CaGa2As2 (P63/mmc), self-trapped electron / r²SCAN (remark: no self-trapped carrier was found) / self-trapping energy EST 0.00 eV
Zn₂HgTe₃ (No. 9), self-localized electron / r²SCAN+rVV10 (remark: no self-trapped carrier was found) / self-trapping energy EST 0.00 eV